DFT results

OsGaO4 (space group P21/c), under biaxial strain of +0.5% in the (100) plane by PET-MAD-S 1.6 (machine-learned potential) -> energy relative to the unstrained cell 0.752 meV/atom, mean in-plane stress, positive in tension 2.206 GPa
Co4PtNi3 (space group C2/m), under biaxial strain of -0.75% in the (100) plane by EAM (force field) -> energy relative to the unstrained cell 1.425 meV/atom, mean in-plane stress, positive in tension -2.748 GPa
laitakarite (Bi4Se3), under biaxial strain of -2% in the (10-10) plane by rVV10 -> energy relative to the unstrained cell 4.587 meV/atom, mean in-plane stress, positive in tension -1.222 GPa
Cd2Sn2AsSb3 (space group C2), under biaxial strain of -1.5% in the (100) plane by r2SCAN -> energy relative to the unstrained cell 2.796 meV/atom, mean in-plane stress, positive in tension -0.848 GPa